DFT results

Q: What does HSE06 give for AlGaPbSe4 [P4/nbm]?
A: The formation energy per atom is -0.80 eV/atom.